Simulation summary

Ge4Te3Se (P2/c, monoclinic) by r2SCAN+rVV10 => band gap pressure coefficient -89.7 meV/GPa, calculated hydrostatic deformation potential of the gap (dE_g/dlnV) 2.98 eV, bulk modulus −V(∂P/∂V) 33.2 GPa
TiW (Pmmn, orthorhombic) by r2SCAN meta-GGA => unscreened free-carrier plasma energy ħω_p 4.77 eV, minimum unscreened plasma energy over polarizations 3.04 eV, lowest plasmon frequency 15.46 eV, quasi-static Q_LSPR (−ε1/ε2) at 633 nm 0.01, solar absorptivity of the opaque material 38 %, visible light transmittance of a 10 nm film 19 %